According to MACE-MPA-0+D3(BJ) (machine-learned potential), tetragonal TiSrO<sub>3</sub> (-3% isotropic strain within the (001) plane) has a lowest optical phonon at the zone centre (negative if imaginary) of -160.4 cm⁻¹.
According to PBE, Cu2O (Pn-3m) (+1.2% biaxial strain in the (111) plane) has a lowest optical phonon at the zone centre (negative if imaginary) of 68.71 cm⁻¹.
According to PBE, chalcopyrite InAgS<sub>2</sub> has a lowest optical phonon at the zone centre (negative if imaginary) of 34.70 cm⁻¹.
At the PET-OMAD-S (machine-learned potential) level, SnCdSeTe (P3m1) (using the CdZnSeTe cell parameters) shows a lowest optical phonon at the zone centre (negative if imaginary) of -46.96 cm⁻¹.
At the r2SCAN level, ZnHgCdSe<sub>3</sub> (P3m1) shows a lowest optical phonon at the zone centre (negative if imaginary) of 23.23 cm⁻¹.
According to PBE, anti-CdI2-type Ti<sub>2</sub>O (-1.5% isotropic strain within the (0001) plane) has a lowest optical phonon at the zone centre (negative if imaginary) of 164.3 cm⁻¹.
At the PBEsol level, Ca2OsH6 (Fm-3m) (+2% biaxial strain in the (110) plane, other dimensions held) shows a lowest optical phonon at the zone centre (negative if imaginary) of 155.8 cm⁻¹.
At the SevenNet-l3i5 (machine-learned potential) level, BC2P (Pmm2) (remark: doubtful: it relaxed to a cell whose proportions differ from the given one's by over 8%) shows a lowest optical phonon at the zone centre (negative if imaginary) of 454.4 cm⁻¹.
At the PBEsol level, tetragonal InLiO<sub>2</sub> (-3% isotropic strain within the (001) plane) shows a lowest optical phonon at the zone centre (negative if imaginary) of 129.6 cm⁻¹, a mean electronic relative permittivity of 4.227, a long-wavelength refractive index (mean over directions) of 2.056 and a birefringence (extraordinary less ordinary index) of 0.023.
According to PET-OMAD-S (machine-learned potential), ordered Ge<sub>0.9</sub>Si<sub>0.1</sub> (I-4m2) has a lowest optical phonon at the zone centre (negative if imaginary) of 60.24 cm⁻¹.
According to r2SCAN, ordered Mg<sub>2</sub>Sn<sub>0.5</sub>Ge<sub>0.5</sub> (P4/mmm) has a lowest optical phonon at the zone centre (negative if imaginary) of 95.85 cm⁻¹.
At the PBE level, a sheet of GaS shows a lowest optical phonon at the zone centre (negative if imaginary) of 67.82 cm⁻¹.
At the vdW-DF-C09 level, Li<sub>2</sub>SbNbO<sub>6</sub> (R-3) shows a lowest optical phonon at the zone centre (negative if imaginary) of 87.99 cm⁻¹.
According to AM05, wurtzite GaAs (P63mc) (+1.2% uniaxial strain along [0001]) has a lowest optical phonon at the zone centre (negative if imaginary) of 57.27 cm⁻¹.
According to PBEsol, ordered Mg<sub>0.5</sub>Cd<sub>0.5</sub>Te (I-42d) has a lowest optical phonon at the zone centre (negative if imaginary) of 39.03 cm⁻¹ and a mean electronic relative permittivity of 6.884.
According to MACE-MPA-0 (machine-learned potential), NiPtCo<sub>2</sub> (Cmmm) has a lowest optical phonon at the zone centre (negative if imaginary) of 64.30 cm⁻¹.